ωB97M-V//r2SCAN+rVV10 predicts that a full inhibitor layer of butyltrihydroxysilane (bound by Si(nBu)(OH)3 + OH* → SiC4H11O3* + H2O) on a-Al2O3 (7.2 OH/nm²) (lateral cell area 1.11 nm², 3.6 molecules per square nanometre) (remark: r2SCAN+rVV10 missed its lab check on layers' densities and losses; one patch of a glass that a learned potential made; sensitive to the site; the slab has a lower form) has a mean per-molecule reaction energy (ΔE) of -1.16 eV and an adsorption reaction energy of the weakest-bound molecule in the layer (negative = exothermic) of -1.30 eV.
r2SCAN meta-GGA predicts that O_i in low-density a-InGaZnO4 (ρ = 5.24 g/cm³) (site hosting a peroxide anion at net defect charge 0, cation–O distances 2.11 Å (Zn) and 2.21 Å (In) for one atom, 1.90 Å (Ga) and 2.25 Å (In) for the other) (remark: a learned potential made the glass; not checked against measurements, and a related check on crystals missed; a single hole may be bound too weakly; one site in one model) has an effective correlation energy U of -0.13 eV.
binary-encounter-Bethe (BEB) theory on Hartree-Fock orbitals with an ωB97M-V threshold gives gaseous ZrCl2(OMe)2 (name: dichlorodimethoxozirconium) (remark: not checked against measurements; Hartree-Fock's electronic state may differ from DFT's) a maximum total EI cross section of 18.2 Å² and an electron energy at the peak of the ionisation cross section of 80 eV.
rev-vdW-DF2 gives the (100) facet of platinum dialuminide (space group Fm-3m, no. 225) (outer planes as cut: Pt/Al2/Pt/Al2 at depths of 0.0/1.5/3.0/4.4 Å) (remark: not checked against measurements) a surface energy σ (at mid-range chemical potentials) of 2.08 J m⁻², a surface energy σ (Al-poor limit) of 1.91 J m⁻² and a surface energy σ (Al-rich limit) of 2.24 J m⁻².
transition-state theory on rev-vdW-DF2//r2SCAN+rVV10 gives the reaction HfCl4 → HfCl3* + Cl* at a full inhibitor layer of (dimethylamino)trimethylsilane (bound by SiMe3(NMe2) → SiC5H14N* + ½ H2; 1.9 per nm²) on bare Ru(0001) (1.57 nm² cell, gas at 10 Pa) (remark: not checked against measurements; from a constrained structure, not a true saddle; the inhibitors move aside, over an unknown barrier; the top may be a constrained point on the way into the layer; with estimated vibrations) a lg(r_net / s⁻¹) per site, competing pathways excluded, T = 150 °C of -5.8, a lg(r_net / s⁻¹) per site, competing pathways excluded, T = 250 °C of -4.6 and a lg(r_net / s⁻¹) per site, competing pathways excluded, T = 350 °C of -3.9.
ωB97X-D3(BJ) gives gaseous GeCl2(thf)⁺ (doublet, cation of: dichloro(tetrahydrofuran)germanium) a center-to-ligand Ge-Cl separation of 2.106 Å, a Ge–O distance of 1.909 Å, a chlorine–germanium–chlorine angle of 115 degrees, a smallest angle between Ge–Cl and Ge–O bonds at the same Ge atom of 101 degrees and a maximum Cl-Ge-O angle of 102 degrees.
PW6B95-D3(BJ)//ωB97X-D3(BJ) gives the pre-reactive complex for the protonolysis reaction SiH2Cl2 + HN(CH3)2 → SiHCl2N(CH3)2 + H2 in the gas phase (in the singlet electronic state) (remark: not checked against measurements) a H − H(separated reactants) at 298 K of -34.8 kJ/mol.
rev-vdW-DF2 predicts that the cyclo[CH(SiI)CHCHCHCH](a) → Cp(a) + SiI(a) step on a CoSi2(111) slab with Si termination has a r(Si···C) of the scissile bond in the transition structure of 2.76 Å, a magnitude of the TS imaginary frequency with the slab atoms held fixed of 4 cm^-1, a net charge on the adsorbate at the saddle point (Bader partitioning) of -0.41 e and a ZPE correction to the forward barrier of -0.03 eV.
r2SCAN on HSE06 geometries predicts that a pair made of a substitutional Sb atom and a Si self-interstitial in silicon (charge 0, spin 1/2, about Cs symmetry, nucleus: Si with 4 Si at 2.33 to 2.40 Å, 3.21 Å from the atom with the most spin, mean of 2 alike) (remark: the isotropic part lacks core polarization) has a ²⁹Si Fermi contact term of -24.2 MHz and an anisotropic ²⁹Si hyperfine constant b (A∥ = a + 2b) of -1.15 MHz.
LAK ΔSCF on r2SCAN geometries predicts that an O atom (bonded to 1 H at 0.97 Å, 1 Ti at 2.05 Å and 1 Hf at 2.06 Å; bonded to the added H; 2.0 Å into the monoclinic HfO2(010) from the electrode's outer plane) at interstitial H (2.2 Å into the monoclinic HfO2(010) from the electrode's outer plane) in a stack of (010)-oriented monoclinic HfO2 between two (001)-oriented TiN electrodes with O added at an areal density of 3.7 nm⁻² (remark: atoms' shifts narrowly missed their lab check; one small model of the interface; the shift's zero is unsure by a few tenths of an eV) has an O 1s core-level binding-energy shift ΔEB from the mean peak position 3 to 5.5 Å from the metal in monoclinic HfO2(010) with the defect absent of 1.19 eV.
HSE06-D3(BJ) on r2SCAN+rVV10 geometries predicts that an antiparallel bilayer of HfSe2 on ZrSe2 in AbC CbA stacking (site order bottom to top, uppercase = anion, coherently strained layers) (remark: not checked against measurements) has an electrostatic potential offset between vacuum plateaus (top minus bottom) of 30.8 mV.
r2SCAN meta-GGA predicts that an O atom (neighbours Ga at 1.88 Å (which has 4 O), In at 2.05 Å (5 O), In at 2.23 Å (6 O); 2.46 Å from the defect) at an O vacancy (charge +1; the missing O was bonded to 1 In and 2 Ga; nearest metals Ga at 1.7 Å, Ga at 2.0 Å, In at 2.3 Å, In at 3.5 Å and In at 3.5 Å) in amorphous indium gallium oxide with an atomic In:Ga ratio of 1:1 (remark: a learned potential made the glass; this form is never the stable one in HSE06) has a l = 0 component of the spin population in the atom's PAW augmentation sphere of 0.007 electrons and an α minus β p-electron population in the atom's PAW sphere of 0.052 electrons.
r2SCAN+rVV10 predicts that ZrO2 (polar orthorhombic Pca2₁) doped with Mg on 6.25% of the cation sublattice and charge-balanced by vacancies on 3.12% of O sites (stress-free, Zr30Mg2O62 SQS supercell, one configuration) has a cell volume normalised by the number of cation sites of 33.82 Å³ and a ⟨δ_polar⟩ of the anions from fluorite sites of 0.234 Å.
HISS gives interstitial hydrogen near the interfaces of SiO2 on the polar basal faces of 4H-SiC (4.7 Å into the 4H-SiC from interface 2, the C face, (000-1), of 4H-SiC against SiO2, bonded to 1 C + 1 Si at charge +1, bonded to 3 Si at charge -1, Fermi level at the VBM of 4H-SiC, against H2 molecules) (remark: one site in one model; not checked against measurements) a defect formation energy in charge state +1 of 0.38 eV, a defect formation energy in charge state 0 of 3.14 eV and a defect formation energy in charge state -1 of 4.65 eV.
harmonic transition-state theory on optB88-vdW//rev-vdW-DF2 gives the bond scission of adsorbed CH3CH2I that gives CH2CH2I* and H* on rhodium (111) (remark: the same calculation in rev-vdW-DF2 missed its lab check on barriers; a reactant or product has no intact minimum; further bonds break past the saddle) a log10 of the forward rate constant in s⁻¹ at 200 °C of 11.7, a log10 of the forward rate constant in s⁻¹ at 300 °C of 11.9, a log10 of the forward rate constant in s⁻¹ at 400 °C of 12.1 and a log10 of the reactive sticking coefficient at 300 °C of 0.0.
unimolecular rate theory on ωB97M(2)//PBE0-D3(BJ) predicts that gaseous AlH2(N(CH3)2) (10 Pa in N2 diluent (100 Pa)) (remark: the same calculation in ωB97M-V missed its lab check on main-group rates) has a base-10 logarithm of the total one-step unimolecular dissociation rate in s⁻¹ at 100 °C of -9.9, a base-10 logarithm of the total one-step unimolecular dissociation rate in s⁻¹ at 200 °C of -4.9, a base-10 logarithm of the total one-step unimolecular dissociation rate in s⁻¹ at 300 °C of -1.7, a base-10 logarithm of the total one-step unimolecular dissociation rate in s⁻¹ at 400 °C of 0.6 and a decomposition temperature at a total one-step unimolecular rate of 0.01 s⁻¹ of 290 °C.